DFT results

A neutral rhodium vacancy (VRh) in Al<sub>3</sub>Co<sub>2</sub>Rh (P4/mmm, tetragonal) (24-atom cell, μ<sub>i</sub> = μ<sub>i</sub>(pure element)) was studied in PBEsol, where its formation enthalpy equals 2.40 eV. The neutral boron interstitial (B<sub>i</sub>) in Ag<sub>7</sub>Cu<sub>2</sub> (C2/m, monoclinic) (36-atom cell, Cu-rich growth conditions) was studied in PET-MAD-S 1.6 (machine-learned potential), where its formation enthalpy equals 1.49 eV. A neutral Tl vacancy (site 2 of 2) in SrTl2SnCl6 (R3) (30-atom cell, from the pure elements) was studied in HSE06, where its formation enthalpy equals 2.07 eV. Within PBEsol, a neutral copper vacancy (VCu) in AlCuTi<sub>2</sub> (Pmmm, orthorhombic) (32-atom cell, μ<sub>i</sub> = μ<sub>i</sub>(pure element)) is found to have a formation enthalpy of 2.03 eV. Within rVV10, a neutral Be vacancy (site 1 of 2) in Be2H3BO5 (P1) (33-atom cell, from the pure elements) is found to have a formation enthalpy of 9.58 eV. Within r2SCAN+SOC, a neutral zirconium vacancy (VZr) in Al<sub>5</sub>Ti<sub>2</sub>Zr (C2/m, monoclinic) (32-atom cell, μ<sub>i</sub> = μ<sub>i</sub>(pure element)) (remark: doubtful: it includes the strain energy of another functional's geometry) is found to have a formation enthalpy of 3.02 eV. Within HSE06, a neutral Hf vacancy (site 1 of 3) in Hf5In3 (Cmmm) (32-atom cell, In-rich) (remark: doubtful: it includes the strain energy of another functional's geometry) is found to have a formation enthalpy of 1.59 eV. Within rev-vdW-DF2, a neutral S vacancy (site 2 of 4) in MgPb6S7 (P-1) (28-atom cell, from the pure elements) (remark: doubtful: it includes the strain energy of another functional's geometry) is found to have a formation enthalpy of 2.60 eV. Within r²SCAN, a neutral nickel vacancy (VNi) in NiRu<sub>2</sub>W (P4/mmm, tetragonal) (32-atom cell, μ<sub>i</sub> = μ<sub>i</sub>(pure element)) is found to have a formation enthalpy of 3.03 eV. A neutral selenium vacancy (VSe) (site 3 of 3) in ordered GeS<sub>0.5</sub>Se<sub>0.5</sub> (P3m1, trigonal) (48-atom cell, μ<sub>i</sub> = μ<sub>i</sub>(pure element)) was studied in optPBE-vdW (remark: doubtful: it includes the strain energy of another functional's geometry), where its formation enthalpy equals 1.95 eV. A neutral phosphorus antisite on the gallium site (PGa) (site 4 of 4) in Al<sub>2</sub>Ga<sub>4</sub>N<sub>5</sub>P (Cm, monoclinic) (36-atom cell, μ<sub>i</sub> = μ<sub>i</sub>(pure element)) was studied in HSE06 (remark: doubtful: it includes the strain energy of another functional's geometry), where its formation enthalpy equals 3.92 eV. Within r²SCAN, a neutral indium antisite on the copper site (InCu) in Cu<sub>4</sub>In<sub>2</sub>MgTi (P4/mmm, tetragonal) (32-atom cell, μ<sub>i</sub> = μ<sub>i</sub>(pure element)) is found to have a formation enthalpy of 1.22 eV. A neutral lanthanum vacancy (VLa) (next to 6 Al, 2 Au and 3 La) in Al<sub>3</sub>AuLa<sub>3</sub> (C2/m, monoclinic) (42-atom cell, μ<sub>i</sub> = μ<sub>i</sub>(pure element)) was studied in MACE-MPA-0 (machine-learned potential), where its formation enthalpy equals 2.26 eV. A neutral Te interstitial in HfZr3Se6Te2 (P3m1) (36-atom cell, from the pure elements) was studied in rVV10, where its formation enthalpy equals 2.25 eV. Within optB88-vdW, a neutral mercury vacancy (VHg) in Cl<sub>8</sub>Hg<sub>2</sub>PdRb<sub>2</sub> (C2/m, monoclinic) (26-atom cell, μ<sub>i</sub> = μ<sub>i</sub>(pure element)) is found to have a formation enthalpy of 2.31 eV. Within BEEF-vdW, a neutral zirconium vacancy (VZr) (site 2 of 2) in Pd<sub>12</sub>ScZr<sub>3</sub> (P4/mmm, tetragonal) (32-atom cell, μ<sub>i</sub> = μ<sub>i</sub>(pure element)) (remark: doubtful: it includes the strain energy of another functional's geometry) is found to have a formation enthalpy of 4.02 eV.